{"formula": "TiN(111) terminated by a full O overlayer where the next N plane would sit, with one H per three O", "case": "reaction O-[C5H13O2Si]* + MoCl5 → O-MoCl4* + [C5H13O2Si]Cl at a full inhibitor layer of trimethoxy(propyl)silane (bound by Si(nPr)(OMe)3 + H* → SiC5H13O2* + CH4O; 1.8 per nm²), 1.62 nm² cell, gas at 10 Pa", "xc": "transition-state theory on r2SCAN+rVV10", "remark": "not checked against measurements; each molecule is taken to wait as the bound ion; the adsorbed precursor is ionized, so this holds only at about one per cell; with estimated vibrations", "log10(ν / s⁻¹) of the reaction out of the adsorbed state at 400 °C": 13.4, "log10 of the forward rate constant from the adsorbed state (s⁻¹) at 400 °C": -4.3}
{"formula": "amorphous Al2O3 with 7.2 OH per nm²", "case": "reaction O-[C4H12NSi]* + Mo(NtBu)2(NMe2)2 → O-Mo(NtBu)2(NMe2)* + [C4H12NSi]NMe2 (Mo(NtBu)2(NMe2)2 = bis(tert-butylimido)bis(dimethylamido)molybdenum) at a full inhibitor layer of bis(dimethylamino)dimethylsilane (bound by SiMe2(NMe2)2 + H* → SiC4H12N* + C2H7N; 1.8 per nm²), 1.11 nm² cell, gas at 10 Pa", "xc": "transition-state theory on r2SCAN+rVV10", "remark": "not checked against measurements; a higher saddle may lie on the way; an unconfirmed saddle; crowded by its periodic images; one patch of a glass that a learned potential made; the slab has a lower form; with estimated vibrations", "log10(ν / s⁻¹) of the reaction out of the adsorbed state at 250 °C": 9.5, "log10 of the forward rate constant from the adsorbed state (s⁻¹) at 250 °C": -23.4}
{"formula": "clean (0001) facet of Ru", "case": "reaction Ru(tmm)(CO)3 → C7H5O3Ru* + H* (by C-H scission; Ru(tmm)(CO)3 = tricarbonyl(trimethylenemethane)ruthenium) at a full inhibitor layer of CF3COOH (bound by CF3COOH → C2O2F3* + ½ H2; 6.3 per nm²), 1.57 nm² cell, gas at 10 Pa", "xc": "transition-state theory on r2SCAN+rVV10", "remark": "not checked against measurements; a surface atom is drawn up, over an unknown barrier; from a constrained structure, not a true saddle; the inhibitors move aside, over an unknown barrier; with estimated vibrations", "log10(ν / s⁻¹) of the reaction out of the adsorbed state at 250 °C": 12.5, "log10 of the forward rate constant from the adsorbed state (s⁻¹) at 250 °C": -53.1}
{"formula": "non-crystalline SiO2 with 4.1 surface OH groups per square nanometer", "case": "reaction [C7H17NO2Si]H* + Hf(NMe2)4 → [C7H17NO2Si]Hf(NMe2)3* + HNMe2 (Hf(NMe2)4 = tetrakis(dimethylamido)hafnium) at a full inhibitor layer of (3-aminopropyl)triethoxysilane (bound by APTES + H* → SiC7H18NO2* + C2H6O; 1.4 per nm²), 1.45 nm² cell, gas at 10 Pa", "xc": "transition-state theory on r2SCAN+rVV10", "remark": "not checked against measurements; a higher saddle may lie on the way; one patch of a glass that a learned potential made; the slab has a lower form; with estimated vibrations", "log10(ν / s⁻¹) of the reaction out of the adsorbed state at 250 °C": 12.6, "log10 of the forward rate constant from the adsorbed state (s⁻¹) at 250 °C": 9.0}
{"formula": "clean (111) facet of Cu", "case": "reaction Hf(NMe2)4 → Hf(NMe2)3* + NMe2* (Hf(NMe2)4 = tetrakis(dimethylamido)hafnium) at a full inhibitor layer of butylamine (bound by BuNH2 → C4H10N* + ½ H2; 6.1 per nm²), 1.48 nm² cell, gas at 10 Pa", "xc": "transition-state theory on r2SCAN+rVV10", "remark": "not checked against measurements; a surface atom is drawn up, over an unknown barrier; from a constrained structure, not a true saddle; its electronic state is in doubt; with estimated vibrations", "log10(ν / s⁻¹) of the reaction out of the adsorbed state at 250 °C": 9.9, "log10 of the forward rate constant from the adsorbed state (s⁻¹) at 250 °C": -28.9}
{"formula": "amorphous Si3N4 film surface with NH2 and NH site densities of 4.3 and 4.3 nm⁻², respectively", "case": "reaction [CH3O3S]* + Ru(EtCp)2 → EtCp* + [CH3O3S]Ru(EtCp) (Ru(EtCp)2 = bis(ethylcyclopentadienyl)ruthenium) at a full inhibitor layer of methanesulfonic acid (bound by MeSO3H + NH2* → CH3SO3* + NH3; 3.4 per nm²), 1.16 nm² cell, gas at 10 Pa", "xc": "transition-state theory on r2SCAN+rVV10", "remark": "not checked against measurements; from a constrained structure, not a true saddle; its edge-sharing tetrahedra may be unusually reactive; one patch of a glass that a learned potential made; the slab has a lower form; with estimated vibrations", "log10(ν / s⁻¹) of the reaction out of the adsorbed state at 250 °C": 12.9, "log10 of the forward rate constant from the adsorbed state (s⁻¹) at 250 °C": -43.2}
{"formula": "bare Mo(110)", "case": "reaction MoCl5 → MoCl4* + Cl* at a full inhibitor layer of HCOOH (bound by HCOOH → CHO2* + ½ H2; 7.2 per nm²), less one molecule per cell,, 1.54 nm² cell, gas at 10 Pa", "xc": "transition-state theory on r2SCAN+rVV10", "remark": "not checked against measurements; from a constrained structure, not a true saddle; the inhibitors move aside, over an unknown barrier; with estimated vibrations", "log10(ν / s⁻¹) of the reaction out of the adsorbed state at 400 °C": 13.2, "log10 of the forward rate constant from the adsorbed state (s⁻¹) at 400 °C": 5.3}
{"formula": "non-crystalline TiO2 with 4.1 surface OH groups per square nanometer", "case": "reaction O-[C5H13O2Si]* + MoCl5 → O-MoCl4* + [C5H13O2Si]Cl* at a full inhibitor layer of trimethoxy(propyl)silane (bound by Si(nPr)(OMe)3 + H* → SiC5H13O2* + CH4O; 2.0 per nm²), less one molecule per cell,, 1.46 nm² cell, gas at 10 Pa", "xc": "transition-state theory on r2SCAN+rVV10", "remark": "not checked against measurements; from a constrained structure, not a true saddle; one patch of a glass that a learned potential made; the true top may be higher; with estimated vibrations", "log10(ν / s⁻¹) of the reaction out of the adsorbed state at 400 °C": 13.2, "log10 of the forward rate constant from the adsorbed state (s⁻¹) at 400 °C": 3.4}